Calculated properties

- monoclinic Nb4CoRu3Al2 (C2, No. 5): DFT-r2SCAN mean nearest-neighbour (NN) distance of cobalt for a coordination number of 10 2.636 angstrom, mean nearest-neighbour (NN) distance of ruthenium for a coordination number of 10 2.689 angstrom